DFT results

Al2B3As4P (#8) / revPBE+D3(BJ) (remark: doubtful: it includes the strain energy of another functional's geometry) / ΔH_mix relative to Al2B3P5 (Cm) and Al2B3As5 (Cm) 12.70 meV/atom